Computed values

We ran a mean-field microkinetic model on rev-vdW-DF2 (worse than guessing on published processes) on ruthenium thermal ALD on the Ru(0001) surface by alternating RuOF₄ and Zn(C₂H₅)₂ pulses (doses: 10 Pa for 2 s then 100 Pa for 10 s, with 5 s purges) (remark: this model missed its lab check; no growth of Ru, with solid C favoured; that may be false, as this functional puts deposition too far uphill; the outcome rests on a by-product's vapour pressure, which is very unsure) and found that its net per-cycle Ru growth at 100 °C is 0.00 atoms/nm² and its net per-cycle Ru growth at 300 °C is 0.025 atoms/nm².